Calculated properties

[AM05] Cs2LiRuC6N6 (No. 225): average DOS within approximately ±0.4 eV of the Fermi level = 0.358 states/eV per atom, spin polarisation near the Fermi level = -35.58 %, maximum spin magnetic moment on a single atom = 0.566 Bohr magnetons
[r2SCAN] Sc3WN4 (P2/c): average DOS within approximately ±0.4 eV of the Fermi level = 0.166 states/eV per atom